Crystal, Space group, System, Functional, Result
ordered ZnS0.25Se0.75, P-43m, at 4 GPa, PBEsol, volume per atom 20.5 Å³ per atom
Sr3Sc2O5Te, P4/mmm, -, r2SCAN, volume per atom 17.3 Å³ per atom
ordered YIn1.5Ga1.5N4, P3m1, -, BLYP, electron effective mass 0.14 m₀
AuCoP, F-43m, -, MACE-MPA-0 (machine-learned potential), volume per atom 14.6 Å³ per atom
KSnH, P2_1/m, -, PBEsol, polycrystalline shear wave velocity 1.720 km s⁻¹; elastic Debye temperature θD 191.1 K
LuRhPtAu, Pmmm, -, HISS, calculated energy gap 0.00 eV
ordered In0.6Al0.4P0.6As0.4, R3m, at 6 GPa, GFN1-xTB (tight binding), volume per atom 22.7 Å³ per atom
FeNi2Ge, Fm-3m, -, optB88-vdW, DOS near EF (about ±0.2 eV) 0.772 states/eV per atom; mean Fermi speed 3.486 10⁵ m/s; spin polarization near EF -39.70 %; maximum local spin moment 2.805 μB
ScHfN2, P6_3/mmc, -, MACE-MPA-0 (machine-learned potential), G_VRH 148.7 GPa; Young's modulus (Voigt–Reuss–Hill average) 363.3 GPa; C11 465.4 GPa; C12 119.2 GPa; C13 84.33 GPa; C33 455.8 GPa
Rh2Al2Sn, P-3m1, -, HSE06, bulk modulus B 160 GPa
CaO2, C2/c, +3% axial strain along [010] at fixed cross-section, WC, strain energy 5.419 meV per atom; uniaxial normal stress (compression negative) 4.754 GPa
half-Heusler ZrNiGe, -, -, LDA (VWN), electron effective mass 0.67 m₀
RbMg4SbBi2, P4/mmm, in the unit cell of CsMg4SbBi2, PBEsol, minimum optical phonon frequency ω_min at the Γ point (imaginary modes negative) 39.65 cm⁻¹
TiIrCu4, F-43m, -, r2SCAN, formation energy from the elements -0.19 eV atom⁻¹
ordered Ge0.625Sn0.375, R3m, -, r2SCAN, volume per atom 27.4 Å³ per atom
PtN2O2, R-3m, at 3 GPa, LDA, volume per atom 11.8 Å³ per atom